wurtzite Al₀.₆₇Sc₀.₃₃N with 8.33% La on the cation sublattice, (0001) film, in-plane biaxial strain +1%, a single quasi-random Al₂₈Sc₁₆La₄N₄₈ configuration by r2SCAN+rVV10 -> mean Born effective charge of N, ⊥ c -2.89 e, average Born effective charge of N, ∥ c -3.04 e
wurtzite Al₀.₆₇Sc₀.₃₃N doped with Zn on 6.25% of cation sites and charge-compensated by vacancies on 2.08% of the N sites, relaxed lattice parameters and positions (zero stress), one Al₂₉Sc₁₆Zn₃N₄₇ SQS, no configurational averaging by r2SCAN+rVV10 -> mean Born effective charge of N, ⊥ c -2.75 e, average Born effective charge of N, ∥ c -2.92 e